DFT results

[Cu(H3SiO4)2]− in water, linear, singlet, ligand bound by 2 O, protonated at O ×6; ligand, in any protonation state: silicate by B3LYP-D4/C-PCM with 12 explicit outer waters => mean Cu–O_ligand bond distance 1.875 Å, number of hydrogen bonds donated to outer-sphere water molecules 4, total number of HBs accepted from the outer solvating waters 7